Simulation summary

Formula; Symmetry; Theory; Remark; Result
Cr3B4; Immm; r2SCAN meta-GGA; -; "Δa/a (%) per 1% ΔV/V 0.23; axial strain εb (%) at a volume strain of 1% 0.52; relative change in cell parameter c (%) for a relative volume change of 1% 0.25"
SnK2O2; P212121; r2SCAN meta-GGA; -; "Δa/a (%) per 1% ΔV/V 0.33; axial strain εb (%) at a volume strain of 1% 0.25; relative change in cell parameter c (%) for a relative volume change of 1% 0.42"
Ag3AsSe4; I-42m; r²SCAN+rVV10; -; "Δa/a (%) per 1% ΔV/V 0.30; relative change in cell parameter c (%) for a relative volume change of 1% 0.40"
Ag3F4; P63/m; r2SCAN meta-GGA; -; "Δa/a (%) per 1% ΔV/V 0.44; relative change in cell parameter c (%) for a relative volume change of 1% 0.13"
ordered Hg0.75Cd0.25Se; Pmn21; r²SCAN+rVV10; -; "Δa/a (%) per 1% ΔV/V 0.34; axial strain εb (%) at a volume strain of 1% 0.35; relative change in cell parameter c (%) for a relative volume change of 1% 0.31"
orthorhombic TaBiO4; -; r2SCAN meta-GGA; -; "Δa/a (%) per 1% ΔV/V 0.29; axial strain εb (%) at a volume strain of 1% 0.35; relative change in cell parameter c (%) for a relative volume change of 1% 0.35"
chalcopyrite Ga0.5Al0.5As; I-42d; r2SCAN meta-GGA; -; "Δa/a (%) per 1% ΔV/V 0.34; relative change in cell parameter c (%) for a relative volume change of 1% 0.33"
wurtzite-derived Zn2PN3; -; r2SCAN meta-GGA; -; "Δa/a (%) per 1% ΔV/V 0.34; axial strain εb (%) at a volume strain of 1% 0.34; relative change in cell parameter c (%) for a relative volume change of 1% 0.32"
α-Zn3BO7P; -; r2SCAN meta-GGA; -; "Δa/a (%) per 1% ΔV/V 0.25; axial strain εb (%) at a volume strain of 1% 0.40; relative change in cell parameter c (%) for a relative volume change of 1% 0.33"
InCuSiS4; I-4; r2SCAN meta-GGA; -; "Δa/a (%) per 1% ΔV/V 0.41; relative change in cell parameter c (%) for a relative volume change of 1% 0.18"
InScSe2; R-3m; r²SCAN+rVV10; -; "Δa/a (%) per 1% ΔV/V 0.35; relative change in cell parameter c (%) for a relative volume change of 1% 0.30"
CuY2B4O10; P21/c; r2SCAN meta-GGA; -; "Δa/a (%) per 1% ΔV/V 0.38; axial strain εb (%) at a volume strain of 1% 0.38; relative change in cell parameter c (%) for a relative volume change of 1% 0.24"
AlAgGeO4; I-4; r2SCAN meta-GGA; -; "Δa/a (%) per 1% ΔV/V 0.30; relative change in cell parameter c (%) for a relative volume change of 1% 0.41"
InPdY; P-62m; r2SCAN meta-GGA; -; "Δa/a (%) per 1% ΔV/V 0.28; relative change in cell parameter c (%) for a relative volume change of 1% 0.43"
GaTeCl; Pnnm; r²SCAN+rVV10; -; "Δa/a (%) per 1% ΔV/V 0.25; axial strain εb (%) at a volume strain of 1% 0.60; relative change in cell parameter c (%) for a relative volume change of 1% 0.15"
LiBC; P63/mmc; r2SCAN meta-GGA; -; "Δa/a (%) per 1% ΔV/V 0.18; relative change in cell parameter c (%) for a relative volume change of 1% 0.64"
MnCo4Al5; P4/mmm; r2SCAN meta-GGA; -; "Δa/a (%) per 1% ΔV/V 0.35; relative change in cell parameter c (%) for a relative volume change of 1% 0.31"
WO3; P63/mcm; r2SCAN meta-GGA; -; "Δa/a (%) per 1% ΔV/V 0.40; relative change in cell parameter c (%) for a relative volume change of 1% 0.21"
RbTaP2O8; C2/m; r2SCAN meta-GGA; -; "Δa/a (%) per 1% ΔV/V 0.30; axial strain εb (%) at a volume strain of 1% 0.03; relative change in cell parameter c (%) for a relative volume change of 1% 0.65"
In4CdP4S; R3m; r²SCAN+rVV10; -; "Δa/a (%) per 1% ΔV/V 0.33; relative change in cell parameter c (%) for a relative volume change of 1% 0.33"
chalcopyrite SnBeAs2; -; r2SCAN meta-GGA; -; "Δa/a (%) per 1% ΔV/V 0.33; relative change in cell parameter c (%) for a relative volume change of 1% 0.33"
TiScO; P4/nmm; r2SCAN meta-GGA; In frozen waves, with the same functional and other k-points, the mode nearest to the one at 277 cm⁻¹ lies at 264, so that frequency is doubtful; "Δa/a (%) per 1% ΔV/V 0.35; relative change in cell parameter c (%) for a relative volume change of 1% 0.29"
gray As; R-3m; r²SCAN+rVV10; -; "Δa/a (%) per 1% ΔV/V -0.03; relative change in cell parameter c (%) for a relative volume change of 1% 1.05"
Pt2Te; P63/mmc; r2SCAN meta-GGA; -; "Δa/a (%) per 1% ΔV/V 0.35; relative change in cell parameter c (%) for a relative volume change of 1% 0.30"